Simulation summary

TaVCr in Imma by r2SCAN → bulk modulus K 235 GPa
ytterbium fluoride in Pnma by r2SCAN → formation energy per atom -4.12 eV/atom; vs experiment: formation enthalpy -1655 kJ/mol
Ca3BeTiN4 in C2 by r2SCAN → formation energy per atom -1.33 eV/atom
LiNbI2Br4 in C2/m by HSEsol → calculated band gap Eg 1.77 eV
GdMgN2 in R-3m by PBE → formation energy per atom -0.81 eV/atom
NpOsIr in Imma by PBE → largest local moment 3.30 μB, μ_0M_s 0.70 T, unsigned degree of spin polarisation at EF 73 %, energetic preference for ferromagnetism over the lowest-lying alternative ordering 38 meV per magnetic atom
LaRh2In in Fm-3m by PBE → formation energy per atom -0.56 eV/atom
FePaO4 in I41md by r²SCAN+U → shear modulus 55 GPa, Young's modulus E 147 GPa
cubic perovskite BaOsO3 by r2SCAN → volumetric mass density 9.55 g/cm^3, energy relative to competing phases 92 meV per atom, cohesive energy of the solid 5.64 eV/atom, electronic DOS g(EF) 0.20 per eV per atom
LaVN3 in Pm-3m by PBE → formation energy per atom -0.84 eV/atom
ditungsten trinitride in R-3m by r²SCAN+rVV10 → mean atomic volume 10.9 A^3/atom
BaB2O3F2 in P63cm by PBE → total magnetic moment per atom 0.00 μ_B/atom